Calculated properties

| compound | case | functional | remark | QCC C_Q for In-115 [MHz] | quadrupolar asymmetry |
|---|---|---|---|---|---|
| amorphous form of InGaZnO₄ | In atom (bonded to 5 O and 1 H; to 6 O without the defect; 2.07 Å from the defect) at an O vacancy holding two H (charge +2; as one H on metal and a hydroxyl; the missing O was bonded to 2 In, 1 Ga and 1 Zn; nearest metals Ga at 2.0 Å, In at 2.2 Å, Zn at 2.5 Å, In at 2.5 Å and Zn at 3.2 Å) | DFT-r2SCAN | such values missed their lab check, which had only other elements; a learned potential made the glass | 153 | 0.69 |